Simulation summary

compound, symmetry, system, theory, remark, result
Ni2AuCu, I-4m2, "(100) surface, 7.3 Å film", BEEF-vdW, -, electron work function 5.06 eV
In7NP6, Cm, "Si replacing In (site 3 of 7), 1 in every 21 substituted", SG4, -, computed energy separation between the highest filled and lowest empty states 0.000 eV
Mg2MnI3Br3, P1, -, DD-RSH-CAM, -, largest on-site spin moment 4.753 μB
MgHgGe2As4, C2, -, DFT-PBEsol, -, atomic volume 24.9 Å³/atom
Cu2CoGeO5, C2/m, -, MS-PBEl, doubtful: it includes the strain energy of another functional's geometry, enthalpy of formation -0.93 eV per atom
CdHg3S2Te2, R3m, "neutral Hg-on-Cd antisite, 32-atom cell, from the pure elements", DFT (r2SCAN), -, defect formation energy 0.74 eV
Ta8Nb, I4/mmm, "neutral Nb-on-Ta antisite (next to 8 Ta), 27-atom host supercell", DFT-PBEsol, -, electronic DOS in a window of about ±0.4 eV centered on the Fermi energy 1.318 states/eV per atom
Pd5HgSe, P4/mmm, "Te replacing Se, 1 in every 4 substituted", DFT-PBEsol, -, substitution energy -0.13 eV
Mg3Pd3Ga2, Cmcm, "(001) surface, 13.1 Å film", DFT-PBEsol, -, electron work function 4.41 eV
CaMgCu, P4/nmm, -, SG4, -, computed Eg 0.00 eV
Fe4Rh5Zn, P4/mmm, -, HSEsol, -, computed Eg 0.00 eV
Ca4BiTe2Br(100) surface, I4/mmm, d_slab = 6.3 Å, hybrid DFT (HSE06), -, average nearest-neighbour interatomic distance 3.121 Å; slab thickness between the outermost nuclei 4.052 Å; minimum distance between any two atoms 3.077 Å
Sn2Te3, R-3m, "neutral B interstitial, 35-atom cell", hybrid DFT (HSE06), -, electronic DOS in a window of about ±0.4 eV centered on the Fermi energy 0.398 states/eV per atom
YSc2Zn, P4mm, "neutral Sc vacancy (4-fold site), 32-atom cell", DFT (r2SCAN), -, electronic DOS in a window of about ±0.4 eV centered on the Fermi energy 1.273 states/eV per atom
HfTiAsP, P63mc, "Te substituting for P, 1 in 8", DFT-PBEsol, -, electronic DOS in a window of about ±0.4 eV centered on the Fermi energy 0.358 states/eV per atom
Ga3NP2, Imm2, "(010) surface, 5.5 Å film", PET-OMAD-S (machine-learned potential), -, surface energy 0.99 J/m2
Pd5S2, P-1, "neutral S vacancy, 28-atom cell", AM05, -, electronic DOS in a window of about ±0.4 eV centered on the Fermi energy 0.634 states/eV per atom
Ga8Al4As2BiSb9, Pm, near configuration, DFT-PBEsol, -, pair interaction energy (negative = attractive) -0.005 eV
V2MoPd(110) surface, P4/mmm, d_slab = 6.5 Å, DFT (r2SCAN), -, electronic DOS in a window of about ±0.2 eV centered on the Fermi energy 0.945 states/eV per atom
RbCdInCl6, P312, "neutral Cl self-interstitial, 27-atom host supercell", AM05, -, net μ_spin per cell 1 μB; largest on-site spin moment 0.571 μB
Ta4In(100) surface, C2/m, d_slab = 13.5 Å, DFT (r2SCAN), -, electron work function 4.25 eV
MgSnGe2O6(001) surface, C2/c, d_slab = 5.4 Å, DFT (LDA), doubtful: it includes the strain energy of another functional's geometry, surface energy 0.69 J/m2
MgCdSSe, Pm, "(010) surface, 14.6 Å film", DFT (LDA), -, computed Eg^dir 1.798 eV
Pt5Se8Te2, P3m1, -, r2SCAN+D3(BJ), -, electronic DOS in a window of about ±0.4 eV centered on the Fermi energy 0.303 states/eV per atom